DFT results

At the DFT-r2SCAN level, ScTaGe (001) (P4/nmm) shows a surface energy of 1.12 J/m². At the r²SCAN+U+rVV10 level, the (10-12) surface of Ca2VO3 (P-3m1) shows a surface energy of 1.10 J/m². According to DFT-r2SCAN, CrCd4In7Sn4As16 (105) (I-4) has a surface energy of 0.67 J/m². According to RPBE, the (111) surface of Cd2Sn2Sb3As (C2) has a surface energy of 0.26 J/m². At the DFT-r2SCAN level, CaNi2Zn3 (30-31) (P6/mmm) (nonmagnetic calculation) shows a surface energy of 1.33 J/m². According to DFT-r2SCAN, La17MnSn6O36 (001) (P1) has a surface energy of 0.57 J/m². At the DFT-r2SCAN level, Ni2TiIn (331) (Fm-3m) (nonmagnetic calculation) shows a surface energy of 1.84 J/m². According to DFT-PBEsol, the (10-11) surface of BaPd3Cu2 (P6/mmm) has a surface energy of 1.43 J/m². According to DFT-r2SCAN, CdZr4N3 (10-10) (P63/mmc) has a surface energy of 1.81 J/m². According to DFT-r2SCAN, cubic perovskite CaZrO3 (100) has a surface energy of 0.56 J/m². According to DFT-r2SCAN, the (001) surface of FeZn2 (Cmcm) has a surface energy of 1.38 J/m². At the DFT-r2SCAN level, BaNi2P2 (103) (I4/mmm) (nonmagnetic calculation) shows a surface energy of 0.71 J/m². At the DFT-PBEsol level, the (10-13) surface of Ta4Ni3 (P6/mmm) (no spin) shows a surface energy of 2.69 J/m². At the DFT-r2SCAN level, the (02-21) surface of MgAg6Zn6 (R-3) shows a surface energy of 0.95 J/m². According to DFT-r2SCAN, Sc3Pt5 (20-21) (P-62m) has a surface energy of 1.57 J/m². At the DFT-r2SCAN level, ScRu2Sb (111) (Fm-3m) shows a surface energy of 2.28 J/m². At the DFT-r2SCAN level, AuCd5 (0001) (P-62m) shows a surface energy of 0.57 J/m². According to DFT-r2SCAN, TmAuAl2 (100) (Cmcm) has a surface energy of 1.46 J/m². According to r²SCAN+rVV10, In31MoTe16S32 (20-1) (Cm) (remark: may be polar) has a surface energy of 0.56 J/m². According to DFT-r2SCAN, ordered NaBr0.5Cl0.5 (10-17) (R-3m) has a surface energy of 0.28 J/m². According to r²SCAN+rVV10, La2SnTe (001) (I41/amd) has a surface energy of 0.67 J/m². At the DFT-r2SCAN level, MgNi6Si4 (20-21) (P-6m2) (nonmagnetic calculation) shows a surface energy of 1.49 J/m². According to DFT-r2SCAN, Nb6Mo5Os (110) (Immm) has a surface energy of 3.12 J/m². According to DFT-r2SCAN, NiIrO4 (010) (P2/c) has a surface energy of 1.14 J/m².